| Formula | System | Functional | Remark | O-Ti bond length (min) [Å] | Longest O–Ti bond [Å] | O–Cl bond length to the adsorbate [Å] |
|---|---|---|---|---|---|---|
| hydroxylated anatase TiO2(001), with 4.7 terminal OH per nm² | surface O atom (bonded to 2 Ti, and to Cl of the adsorbate; 0.9 Å below the adsorbate-free surface's top heavy atom) beside intact adsorbed ClF3, coverage 0.78 per nm² | r2SCAN+rVV10 | the real surface's full reconstruction is left out; partly dissociated, with a bond stretched by over 18% | 1.96 | 2.16 | 1.77 |